Computed values

Q: What does r2SCAN+rVV10 give for the Cu(110) surface carrying 2.8 adsorbed oxygen atoms per nm², with no termination before adsorption (simulation cell with a 0.72 nm² cross-section parallel to the surface) (remark: a rebuilt layer, which a real surface needn't reach; from a provisional projection)?
A: The mean O-Cu ICOHP (added O bonded to 4 Cu) is -2.33 eV and the mean O-Cu bond order ICOBI (added O bonded to 4 Cu) is 0.28.